Computed values

formula  case  theory  remark  result
amorphous indium gallium zinc oxide with an atomic ratio of In:Ga:Zn = 1:4:1  Ga atom (bonded to 5 O; 3.30 Å from the defect) at an O vacancy (charge +2; the missing O was bonded to 1 In and 2 Ga; nearest metals Ga at 2.6 Å, In at 2.6 Å, Ga at 2.8 Å, Ga at 3.0 Å and Ga at 3.2 Å)  r²SCAN  such values missed their lab check; a learned potential made the glass  NQCC C_Q for Ga-71 3.5 MHz; quadrupolar asymmetry parameter ηQ 0.40
amorphous gallium-zinc oxide (5:1 Ga:Zn)  Ga atom (bonded to 4 O at 1.79 to 1.89 Å) (the lower in coupling of 2 such), quenched sample no. 3, free of defects  HSE06 on r2SCAN geometries  such values missed their lab check; a learned potential made the glass  NQCC C_Q for Ga-71 -26.6 MHz